DFT results

Formula & Symmetry & Case & Theory & Remark & Result \\
\hline
In-Zn-O in the amorphous phase (In:Zn at. ratio 1:1) & - & Zn atom (neighbours O at 1.93, 1.97 and 2.20 Å; H at 1.59 Å; nearest metal Zn at 2.78 Å; 1.59 Å from the defect) at an O vacancy with one H 2.2 Å away (charge -1; as H on metal; the missing O was bonded to 2 In and 1 Zn; the metals nearest to the vacant site are In at 1.6 Å, In at 1.8 Å, Zn at 2.3 Å, In at 3.2 Å and In at 3.3 Å) & LAK ΔSCF on r2SCAN geometries & not checked against measurements; a learned potential made the glass; the structure isn't a minimum in HSE06; it may ionize in a larger cell; metals trap two of the electrons, and in HSE06 such forms are almost never as stable as charge +1; without the cell's charged background, about 0.2 eV higher per unit of positive charge & ΔE$_B$(Zn 2p) with respect to the pristine-film Zn average 0.33 eV \\
Ga-Zn-O in the amorphous phase (Ga:Zn at. ratio 2:1) & - & Zn atom (with a share of the trapped electrons; neighbours O at 1.97, 2.09 and 2.22 Å; nearest metal Zn at 2.39 Å; 3.76 Å from the defect) at interstitial H (charge -1; as a hydroxyl; nearest metals Ga at 2.4 Å, Zn at 2.5 Å, Zn at 3.1 Å, Ga at 3.1 Å and Zn at 3.2 Å) & r2SCAN ΔSCF & not checked against measurements; a learned potential made the glass; it may ionize in a larger cell; metals trap two of the electrons; without the cell's charged background, about 0.2 eV higher per unit of positive charge & ΔE$_B$(Zn 2p) with respect to the pristine-film Zn average -0.31 eV \\
amorphous InGaZnO4 & - & Zn atom (with a share of the trapped electrons; neighbours O at 2.00, 2.11 and 2.12 Å; nearest metal Zn at 2.53 Å; 1.54 Å from the defect) at an O vacancy with one H 3.5 Å away (charge -1; as H on metal; the missing O was bonded to 3 In and 1 Zn; the metals nearest to the vacant site are Zn at 1.5 Å, Zn at 1.7 Å, Zn at 1.8 Å, Zn at 2.4 Å and Zn at 3.2 Å) & HSE06 ΔSCF on r2SCAN geometries & not checked against measurements; a learned potential made the glass; metals trap two of the electrons, and in HSE06 such forms are almost never as stable as charge +1; includes a lasting rearrangement of the glass; without the cell's charged background, about 0.2 eV higher per unit of positive charge & ΔE$_B$(Zn 2p) with respect to the pristine-film Zn average 0.26 eV \\
amorphous In-Zn oxide (In:Zn = 1:5) & - & Zn atom (neighbours O at 1.90, 1.92 and 2.12 Å; H at 1.73 Å; nearest metal In at 2.77 Å; 1.73 Å from the defect) at an O vacancy holding one H (charge -1; as H on metal; the missing O was bonded to 1 In and 3 Zn; nearest metals Zn at 1.7 Å, Zn at 1.9 Å, In at 2.1 Å, Zn at 2.6 Å and Zn at 2.9 Å) & LAK ΔSCF on r2SCAN geometries & not checked against measurements; a learned potential made the glass; it may ionize in a larger cell; metals trap two of the electrons, and in HSE06 such forms are almost never as stable as charge +1; without the cell's charged background, about 0.2 eV higher per unit of positive charge & ΔE$_B$(Zn 2p) with respect to the pristine-film Zn average 0.02 eV \\
β-Ga2O3 & C2/m & Zn on Ga's site next to a vacancy of O, charge -1, on the O site with 3 Ga at 1.84 to 1.94 Å and the Ga site with 6 O at 1.94 to 2.07 Å, atom: Zn with 5 O at 1.98 to 2.15 Å, part of the defect & PBEsol ΔSCF on r2SCAN geometries & such values missed their lab check, which had only other elements & Zn 2p core-level shift with respect to Zn_Ga in the -1 charge state 0.47 eV \\
amorphous oxide with a metal composition of In:Ga:Zn = 1:3:2 & - & Zn atom (neighbours O at 1.91, 2.01 and 2.05 Å; H at 1.64 Å; nearest metal Ga at 3.00 Å; 1.64 Å from the defect) at an O vacancy with one H 2.1 Å away (charge -1; as H on metal; the missing O was bonded to 1 In, 1 Ga and 1 Zn; the metals nearest to the vacant site are Zn at 1.5 Å, Ga at 1.6 Å, In at 2.4 Å, Ga at 3.1 Å and Zn at 3.3 Å) & LAK ΔSCF on r2SCAN geometries & not checked against measurements; a learned potential made the glass; the structure isn't a minimum in HSE06; metals trap two of the electrons, and in HSE06 such forms are almost never as stable as charge +1; without the cell's charged background, about 0.2 eV higher per unit of positive charge & ΔE$_B$(Zn 2p) with respect to the pristine-film Zn average -0.33 eV \\
Ga-Zn-O in the amorphous phase (Ga:Zn at. ratio 5:1) & - & Zn atom (neighbours O at 1.94, 1.99, 2.01, 2.04 and 2.41 Å; nearest metal Ga at 2.77 Å; 3.93 Å from the defect) at interstitial H (charge +1; as a hydroxyl; nearest metals Ga at 2.5 Å, Ga at 2.6 Å, Ga at 2.6 Å, Ga at 2.7 Å and Ga at 3.3 Å) & LAK ΔSCF on r2SCAN geometries & not checked against measurements; a learned potential made the glass; includes a lasting rearrangement of the glass; without the cell's charged background, about 0.2 eV higher per unit of positive charge & ΔE$_B$(Zn 2p) with respect to the pristine-film Zn average -0.50 eV \\
amorphous oxide with a metal composition of In:Ga:Zn = 2:1:3 & - & Zn atom (neighbours O at 1.88, 1.92, 2.10 and 2.11 Å; nearest metal Zn at 2.76 Å; 2.46 Å from the defect) at interstitial H (charge +1; as a hydroxyl; nearest metals Zn at 2.4 Å, Zn at 2.5 Å, Zn at 2.6 Å, Ga at 2.9 Å and Zn at 3.2 Å) & LAK ΔSCF on r2SCAN geometries & not checked against measurements; a learned potential made the glass; includes a lasting rearrangement of the glass; without the cell's charged background, about 0.2 eV higher per unit of positive charge & ΔE$_B$(Zn 2p) with respect to the pristine-film Zn average -0.04 eV \\
In-Zn-O in the amorphous phase (In:Zn at. ratio 2:1) & - & Zn atom (neighbours O at 1.95, 2.04, 2.05, 2.11 and 2.45 Å; H at 1.97 Å; nearest metal Zn at 2.72 Å; 1.97 Å from the defect) at interstitial H (charge -1; as H on metal; nearest metals Zn at 2.0 Å, In at 2.0 Å, Zn at 2.0 Å, Zn at 2.3 Å and Zn at 3.1 Å) & HSE06 ΔSCF on r2SCAN geometries & not checked against measurements; a learned potential made the glass; it may ionize in a larger cell; usually not the lowest form at this charge; without the cell's charged background, about 0.2 eV higher per unit of positive charge & ΔE$_B$(Zn 2p) with respect to the pristine-film Zn average -0.27 eV \\
amorphous oxide with a metal composition of In:Ga:Zn = 1:1:4 & - & Zn atom (neighbours O at 1.87, 1.89 and 1.94 Å; nearest metal Ga at 2.65 Å; 2.23 Å from the defect) at an O vacancy (charge +2; the missing O was bonded to 1 In and 2 Zn; nearest metals Zn at 1.9 Å, Zn at 2.2 Å, Zn at 2.6 Å, In at 3.0 Å and In at 3.4 Å) & LAK ΔSCF on r2SCAN geometries & not checked against measurements; a learned potential made the glass; without the cell's charged background, about 0.2 eV higher per unit of positive charge & ΔE$_B$(Zn 2p) with respect to the pristine-film Zn average 0.83 eV \\
In-Zn-O in the amorphous phase (In:Zn at. ratio 1:3) & - & Zn atom (neighbours O at 1.96, 2.05 and 2.08 Å; H at 1.75 Å; nearest metal Zn at 2.86 Å; 1.75 Å from the defect) at an O vacancy holding two H (charge 0; as two H on metals; the missing O was bonded to 3 In and 1 Zn; nearest metals In at 1.7 Å, Zn at 2.3 Å, In at 2.4 Å, In at 2.7 Å and In at 3.6 Å) & HSE06 ΔSCF on r2SCAN geometries & not checked against measurements; a learned potential made the glass & ΔE$_B$(Zn 2p) with respect to the pristine-film Zn average 0.21 eV \\
a-Al$_2$O$_3$/a-In$_3$GaZn$_2$O$_8$ stack & - & Zn atom (bonded to 4 O at 1.91 to 2.00 Å; 2.4 Å from the defect's centre; 6.6 Å into the amorphous In3GaZn2O8 from the interface) at interstitial H (charge +1; 6.8 Å into the amorphous In3GaZn2O8 from the interface) in a stack & r2SCAN ΔSCF on HSE06 geometries & atoms' shifts narrowly missed their lab check; one small model of the interface & E$_B$(Zn 2p, with defect) − E$_B$(Zn 2p, same atom without defect) 0.79 eV \\
amorphous oxide with a metal composition of In:Ga:Zn = 4:1:1 & - & Zn atom (neighbours O at 1.93, 1.98, 2.00 and 2.40 Å; H at 1.69 Å; nearest metal Ga at 2.92 Å; 1.69 Å from the defect) at interstitial H (charge -1; as H on metal; nearest metals Zn at 1.7 Å, In at 1.8 Å, Ga at 2.8 Å, In at 3.3 Å and In at 3.4 Å) & r2SCAN ΔSCF & not checked against measurements; a learned potential made the glass; usually not the lowest form at this charge; without the cell's charged background, about 0.2 eV higher per unit of positive charge & ΔE$_B$(Zn 2p) with respect to the pristine-film Zn average 0.35 eV \\
amorphous oxide with a metal composition of In:Ga:Zn = 1:3:6 & - & Zn atom (with a share of the trapped electrons; neighbours O at 1.97, 2.03 and 2.12 Å; nearest metal Zn at 2.53 Å; 1.76 Å from the defect) at an O vacancy holding one H (charge -1; as H on metal; the missing O was bonded to 1 In, 1 Ga and 2 Zn; nearest metals Zn at 1.6 Å, Zn at 1.8 Å, Ga at 2.2 Å, In at 2.3 Å and Zn at 2.6 Å) & LAK ΔSCF on r2SCAN geometries & not checked against measurements; a learned potential made the glass; it may ionize in a larger cell; metals trap two of the electrons, and in HSE06 such forms are almost never as stable as charge +1; without the cell's charged background, about 0.2 eV higher per unit of positive charge & ΔE$_B$(Zn 2p) with respect to the pristine-film Zn average -0.32 eV \\
wurtzite AlN & P63mc & O on N's site next to Zn on Al's site, charge 0, atom: Zn with 3 N at 1.96 to 1.98 Å and 1 O at 2.25 Å, part of the defect & r2SCAN ΔSCF & such values missed their lab check, which had only other elements & Zn 2p core-level shift with respect to Zn_Al in the -1 charge state 1.13 eV; initial-state Zn 2p binding-energy shift with respect to the Zn_Al defect with charge -1 1.05 eV; final-state component of the Zn 2p CLS (vs. Zn_Al with q = -1) 0.08 eV \\
amorphous In-Ga-Zn oxide (In:Ga:Zn = 1:1:2) & - & Zn atom (neighbours O at 1.93, 1.94 and 2.18 Å; H at 1.61 Å; nearest metal Ga at 2.93 Å; 1.61 Å from the defect) at two interstitial H from a split H2 (charge 0; as one H on metal and a hydroxyl; the metals nearest to either H are Zn at 1.6 Å, Zn at 2.5 Å, In at 2.6 Å, In at 2.6 Å and In at 2.8 Å) & r2SCAN ΔSCF & not checked against measurements; a learned potential made the glass & ΔE$_B$(Zn 2p) with respect to the pristine-film Zn average -0.19 eV \\
In-Zn-O in the amorphous phase (In:Zn at. ratio 1:2) & - & Zn atom (neighbours O at 1.99, 2.08, 2.11 and 2.20 Å; H at 1.62 Å; nearest metal Zn at 3.05 Å; 1.62 Å from the defect) at an O vacancy holding two H (charge 0; as two H on metals; the missing O was bonded to 1 In and 3 Zn; nearest metals Zn at 1.8 Å, In at 1.8 Å, Zn at 2.2 Å, Zn at 2.7 Å and In at 3.2 Å) & HSE06 ΔSCF on r2SCAN geometries & not checked against measurements; a learned potential made the glass & ΔE$_B$(Zn 2p) with respect to the pristine-film Zn average -0.04 eV \\
amorphous In-Ga-Zn oxide (In:Ga:Zn = 1:2:1) & - & Zn atom (neighbours O at 1.91, 1.96, 2.04 and 2.05 Å; nearest metal Ga at 2.98 Å; 2.41 Å from the defect) at interstitial H (charge +1; as a hydroxyl; nearest metals Zn at 2.4 Å, Ga at 2.5 Å, In at 2.7 Å, Zn at 2.8 Å and Zn at 2.9 Å) & HSE06 ΔSCF on r2SCAN geometries & not checked against measurements; a learned potential made the glass; without the cell's charged background, about 0.2 eV higher per unit of positive charge & ΔE$_B$(Zn 2p) with respect to the pristine-film Zn average 0.97 eV \\
amorphous Ga-Zn oxide (Ga:Zn = 1:1) & - & Zn atom (with a share of the trapped electrons; neighbours O at 1.93, 2.10 and 2.25 Å; nearest metal Ga at 2.35 Å; 5.42 Å from the defect) at interstitial H (charge -1; as a hydroxyl; nearest metals Zn at 2.5 Å, Ga at 2.6 Å, Ga at 2.6 Å, Zn at 2.7 Å and Zn at 2.9 Å) & HSE06 ΔSCF on r2SCAN geometries & not checked against measurements; a learned potential made the glass; metals trap two of the electrons; without the cell's charged background, about 0.2 eV higher per unit of positive charge & ΔE$_B$(Zn 2p) with respect to the pristine-film Zn average -0.04 eV \\
zinc-blende ZnS & F-43m & Pb on Zn's site, charge +2, atom: Zn with 4 S at 2.30 to 2.42 Å, 3.9 Å from the defect & r2SCAN ΔSCF & such values missed their lab check, which had only other elements & Zn 2p core-level shift (CLS) referenced to the ideal bulk crystal 0.81 eV; initial-state contribution to the Zn 2p core-level shift relative to the perfect crystal 0.86 eV; final-state contribution to the Zn 2p core-level shift relative to the perfect crystal -0.05 eV \\
amorphous HfO2 on amorphous InGaZn4O7 & - & Zn atom (bonded to 4 O at 1.95 to 2.06 Å; 2.6 Å from the defect's centre; 1.8 Å into the amorphous InGaZn4O7 from the interface) at an O vacancy (charge +2; 0.6 Å into the amorphous InGaZn4O7 from the interface) in a stack & PBEsol ΔSCF on HSE06 geometries & atoms' shifts narrowly missed their lab check; one small model of the interface; includes a wider rearrangement of the stack & Zn 2p chemical shift from the average binding energy in the bulk-like region of the amorphous InGaZn$_4$O$_7$ in the absence of the defect -0.10 eV; initial-state contribution to the Zn 2p core-level shift relative to the mean line position inside defect-free amorphous InGaZn$_4$O$_7$ -0.04 eV; Zn 2p final-state shift, referenced to the mean peak position in the interior of the pristine amorphous InGaZn$_4$O$_7$ -0.06 eV \\
Ga-Zn-O in the amorphous phase (Ga:Zn at. ratio 1:2) & - & Zn atom (neighbours O at 1.91, 1.97, 2.00 and 2.13 Å; nearest metal Zn at 2.86 Å; 3.69 Å from the defect) at an O vacancy (charge +2; the missing O was bonded to 1 Ga and 3 Zn; nearest metals Zn at 2.3 Å, Zn at 2.8 Å, Zn at 3.3 Å, Zn at 3.3 Å and Zn at 3.6 Å) & r2SCAN ΔSCF & not checked against measurements; a learned potential made the glass; includes a lasting rearrangement of the glass; without the cell's charged background, about 0.2 eV higher per unit of positive charge & ΔE$_B$(Zn 2p) with respect to the pristine-film Zn average -0.48 eV \\
amorphous oxide with a metal composition of In:Ga:Zn = 3:2:1 & - & Zn atom (with a share of the trapped electrons; neighbours O at 1.94, 2.04 and 2.21 Å; nearest metal Ga at 2.51 Å; 1.56 Å from the defect) at an O vacancy (charge 0; the missing O was bonded to 1 Ga and 3 Zn; nearest metals Zn at 1.6 Å, Ga at 1.7 Å, Zn at 2.3 Å, Zn at 2.5 Å and In at 3.2 Å) & HSE06 ΔSCF on r2SCAN geometries & not checked against measurements; a learned potential made the glass & ΔE$_B$(Zn 2p) with respect to the pristine-film Zn average -0.23 eV \\
In-Zn-O in the amorphous phase (In:Zn at. ratio 5:1) & - & Zn atom (neighbours O at 1.97, 2.02, 2.04 and 2.11 Å; nearest metal In at 3.12 Å), melt-quench model no. 5, without defects & HSE06 ΔSCF on r2SCAN geometries & not checked against measurements; a learned potential made the glass & ΔE$_B$(Zn 2p) with respect to the pristine-film Zn average 0.48 eV \\